When the etch step *TiF + HF(g) → *TiF-F + H (on 1 O), where F is shared with Ti (HF splitting its H-F bond) on fluorinated anatase TiO2(101), with 5.2 terminal F and 5.2 bridging F per nm² (at a site with one Ti that starts bonded to O at 1.86, O at 1.93, O at 1.93, O at 1.96, O at 2.00 and F at 1.98 Å, 1.16 nm² cell) is calculated with r2SCAN+rVV10 (remark: charges from the smooth valence density), the QTAIM charge of the reacting Ti atom in the transition state is 2.36 e, the QTAIM charge of the reacting O atom in the transition state is -1.24 e, the QTAIM charge of the reacting F atom in the transition state is -0.69 e and the QTAIM charge of the reacting H atom in the transition state is 0.67 e.
We ran r2SCAN+rVV10 on the reaction O-Ti(OtBu)3* + H2O → O-Ti(OH)(OtBu)2* + tBuOH (co-reactant's ligand exchange; following O-H* + Ti(OtBu)4 → O-Ti(OtBu)3* + tBuOH; the grafted Ti is bonded to one O of the surface) on α-cristobalite SiO2(101) with 4.9 single silanols per nm² (1.63 nm² cell) (remark: charges from the smooth valence density) and found that its Bader partial charge q of the Ti reaction center in the transition state is 2.30 e.